* D022 TaAl3 (space group I4/mmm), (112) surface: PET-MAD, on structures that it relaxed and DFT didn't (remark: on (112), O next to Ta, H to Al and Ta) co-adsorption energy of neighbouring H2O fragments from a machine-learning interatomic potential at its own optimised geometries -1.27 eV
* Fe6AlGe (iron aluminum germanide) (space group P4/mmm, tetragonal), (112) slab: PET-MAD, on structures that it relaxed and DFT didn't (remark: on (112), O next to Al and Fe, H to Fe) co-adsorption energy of neighbouring H2O fragments from a machine-learning interatomic potential at its own optimised geometries -1.71 eV
* VWAsP(101) surface (space group Pmn2_1, orthorhombic): PET-MAD, on structures that it relaxed and DFT didn't (remark: on the As side of (101), O next to V and W, H to As) co-adsorption energy of neighbouring H2O fragments from a machine-learning interatomic potential at its own optimised geometries -0.99 eV
* L12 Cu3Au(111) surface (space group Pm-3m, cubic): PET-MAD, on structures that it relaxed and DFT didn't (remark: on (111), next to Cu) co-adsorption energy of neighbouring H2O fragments from a machine-learning interatomic potential at its own optimised geometries -0.54 eV